Calculated properties

| Compound | Symmetry | Theory | Magnetic moment per atom [Bohr magnetons per atom] |
|---|---|---|---|
| K3MoF6 | Fm-3m | r²SCAN+U | 0.30 |